DFT results

GW (G0W0@HSE06) run on In6WO12 (indium tungsten oxide) (space group R-3, #148) finished: calculated smallest direct gap = 3.894 eV
TM run on HgTa2O6 (space group P42/mnm), -1.5% biaxial strain in the (001) plane finished: calculated smallest direct gap = 2.351 eV